Simulation summary

| compound | symmetry | case | theory | result |
|---|---|---|---|---|
| Ge10Mo4W | Fmmm, no. 69 | (010) surface plane, 8.2 Å thick | r²SCAN | average nearest-neighbor distance 2.641 Å; separation of the film's two opposite outermost atomic planes 6.758 Å; smallest interatomic separation 2.622 Å |
| Ni2Sn3 | P63/mmc, no. 194 | (0001) surface plane, 6.2 Å thick | r²SCAN | average nearest-neighbor distance 2.527 Å; separation of the film's two opposite outermost atomic planes 4.194 Å; smallest interatomic separation 2.408 Å |
| Al2AuBaGe | I4mm, no. 107 | (100) surface plane, 8.9 Å thick | r²SCAN | average nearest-neighbor distance 2.747 Å; separation of the film's two opposite outermost atomic planes 6.933 Å; smallest interatomic separation 2.534 Å |
| Ca2Pd3 | P4/mbm, no. 127 | (100) surface plane, 3.5 Å thick | r²SCAN | average nearest-neighbor distance 2.678 Å; separation of the film's two opposite outermost atomic planes 1.778 Å; smallest interatomic separation 2.580 Å |
| Cs2PbSn2Te4 | C2/m | (010) surface, 8.8 Å film | HSE | average nearest-neighbor distance 3.022 Å; separation of the film's two opposite outermost atomic planes 8.042 Å; smallest interatomic separation 2.745 Å |
| LaPt3Sb | I4mm, no. 107 | (100) surface plane, 10.4 Å thick | r²SCAN | average nearest-neighbor distance 2.656 Å; separation of the film's two opposite outermost atomic planes 9.968 Å; smallest interatomic separation 2.523 Å |
| BiScTe3 | R3m, no. 160 | sheet, 2L | r2SCAN+D3(BJ) | average nearest-neighbor distance 2.969 Å; thickness between the outermost atoms 17.38 Å; mean interlayer d-spacing 10.26 Å |
| Al2Mo4TaW | R-3m, no. 166 | (11-20) surface plane, 4.4 Å thick | r²SCAN | average nearest-neighbor distance 2.569 Å; separation of the film's two opposite outermost atomic planes 2.994 Å; smallest interatomic separation 2.464 Å |
| F6In2Ti | C2/m, no. 12 | (010) surface plane, 3.8 Å thick | GGA-PBEsol | average nearest-neighbor distance 2.030 Å; separation of the film's two opposite outermost atomic planes 2.540 Å; smallest interatomic separation 1.865 Å |
| PtV8 | I4/mmm, no. 139 | (101) surface plane, 8.6 Å thick | r²SCAN | average nearest-neighbor distance 2.456 Å; separation of the film's two opposite outermost atomic planes 7.269 Å; smallest interatomic separation 2.363 Å |
| Au4Bi3Sn2 | C2/m, no. 12 | (010) surface plane, 6.3 Å thick | r²SCAN | average nearest-neighbor distance 2.791 Å; separation of the film's two opposite outermost atomic planes 4.937 Å; smallest interatomic separation 2.683 Å |
| Al2GeTe | I-42d, no. 122 | (110) surface plane, 19.0 Å thick | HSE | average nearest-neighbor distance 2.517 Å; separation of the film's two opposite outermost atomic planes 17.76 Å; smallest interatomic separation 2.438 Å |
| Ag4MgPd5 | P4/mmm, no. 123 | (101) surface plane, 12.3 Å thick | r²SCAN | average nearest-neighbor distance 2.716 Å; separation of the film's two opposite outermost atomic planes 11.50 Å; smallest interatomic separation 2.627 Å |
| AsBaSb | P21/m, no. 11 | (010) surface plane, 4.3 Å thick | r²SCAN | average nearest-neighbor distance 2.839 Å; separation of the film's two opposite outermost atomic planes 2.138 Å; smallest interatomic separation 2.356 Å |
| Co2Pt | I4/mmm | (110) surface, 9.3 Å film | GGA-PBEsol | average nearest-neighbor distance 2.415 Å; separation of the film's two opposite outermost atomic planes 7.522 Å; smallest interatomic separation 2.306 Å |
| IrSi3U | I4mm, no. 107 | (100) surface plane, 4.1 Å thick | GGA-PBEsol | average nearest-neighbor distance 2.502 Å; separation of the film's two opposite outermost atomic planes 2.575 Å; smallest interatomic separation 2.376 Å |